Cs2RhO3 (Immm) by r²SCAN (remark: the magnetic order is undecided) → largest atomic moment 0.81 μB, magnetisation 0.00 T, size of the spin polarisation at Fermi level 0.00 %, lead of parallel spins over the best other order -3 meV per magnetic atom
LaCu3O2(CO3) (Pcca) by r2SCAN+rVV10 → formation energy -1.64 eV per atom
NbVF6 (P2/c) by r2SCAN+U → largest atomic moment 2.10 μB, magnetisation 0.40 T, size of the spin polarisation at Fermi level 100 %, lead of parallel spins over the best other order 10.1 meV per magnetic atom
In2CrO3 (P1) by r2SCAN+U → volume 13.8 Å³ per atom
Hf3TaSb4 (R3) by r²SCAN → shear modulus 63 GPa, Young's modulus 163 GPa
Cu10Fe2Sc11ZrO25N (Pm) by r2SCAN+U → bulk modulus 153 GPa
CaAg2WS4 (P1) by r²SCAN → density 5.22 g/cm³, energy above competing phases 65 meV/atom, cohesive energy 4.39 eV/atom
Ca2SnS4 (Cm) by r²SCAN → electronic permittivity by r2SCAN 7.01
ZnAu3GaSe4 (Pm) by r2SCAN+rVV10 → formation energy -0.33 eV per atom
Fe3Pt (Fm-3m) by r²SCAN → net magnetic moment 2.35 μB per atom [measured: Fe3Pt (Cu3Au (L1_2) type, ordered, Pm-3m): saturation moment per atom 2.2 μB (extrapolated to 0 K, magnetization)]
B3C2N3 (R-3c) by r2SCAN+rVV10 → volume 9.0 Å³ per atom
Pt3Ge2 (Pnma) by r²SCAN → density 14.11 g/cm³, energy above competing phases 152 meV/atom, cohesive energy 5.25 eV/atom, states at Fermi level 0.26 per eV per atom